Task: estimate the DFT (LDA) result for a two-dimensional structure of BN (P6̄m2, #187) (2 layers) (remark: doubtful).
Answer: electron affinity 1.95 eV
In experiments on BN (cubic, F-43m), the electron affinity is -0.3 eV.

Task: estimate the rSCAN result for Ga₂In₄As₂PSb₃ (C2, #5) (remark: doubtful: it includes the strain energy of another functional's geometry).
Answer: energy of mixing from In4Ga2P3Sb3 and In4Ga2As3Sb3 in the C2 structure -1.006 meV/atom

Q: What does PBE+D3 give for PbSi₂C₃(100) surface (Imm2, #44) (4.9 Å film) (remark: doubtful: it includes the strain energy of another functional's geometry)?
A: The surface energy is 2.02 J/m2.

Task: estimate the DFT-PBE result for γ-TaNO(001) surface (12.8 Å film).
Answer: ionization energy 6.08 eV

Q: What does PET-OMat-S (machine-learned potential) give for Al₄CuRu(100) surface (I422, #97) (5.9 Å film)?
A: The surface energy is 1.56 J/m2.

Q: What does revPBE give for ordered PbS₀.₅Se₀.₅(110) surface (P4/mmm, #123) (12.2 Å film)?
A: The ionization energy is 4.38 eV.

Q: What does DFT-PBE give for PtZrSiGe (Pmm2, #25) (remark: doubtful: it includes the strain energy of another functional's geometry)?
A: The energy of mixing from ZrPtSi2 and ZrPtGe2 in the Pmma structure is -0.977 meV/atom.

Q: What does DFT-PBE give for Ga₃N₂As(100) surface (I4̄m2, #119) (5.3 Å film)?
A: The mean distance to the nearest neighbour is 2.034 Å, the distance between the film's outermost nuclei is 4.589 Å and the shortest distance between two atoms is 1.938 Å.